tetragonal Mn₂SiW (P4/mmm, No. 123), neutral point defect V_{W}, 32-atom cell, from the pure elements by DFT-r2SCAN → formation energy 2.3 eV
trigonal In₆PtSr₂ (P3̄m1, No. 164) by PET-OMat-S (machine-learned potential) → wavenumber of the lowest-lying optical phonon at the Brillouin zone centre (negative if imaginary) 30.51 cm^-1
monoclinic AcBiCsKTe₄ (P2/m, No. 10) by MACE-MPA-0 (machine-learned potential) → shear sound speed (polycrystalline) 1.527 km s⁻¹, Θ_D (elastic) 144.7 K
Cs4RhO4 (C2/m) by DFT-PBEsol → atomic volume 24 Å^3/atom